First-principles data

## zinc blende gallium(III) arsenide, V_As-Sn_Ga associate, charge +1, spin 1/2, about Cs symmetry, nucleus: As with 4 Ga at 2.44 to 2.48 Å, 2.48 Å from the atom with the most spin, mean of 2 alike
DD-PBE0 on HSE06 geometries results
remark: this charge is never the stable one; the isotropic part lacks core polarization
Fermi contact hyperfine constant of ⁷⁵As: 113 MHz
⁷⁵As anisotropic hyperfine constant b (A∥ = a + 2b): 16.5 MHz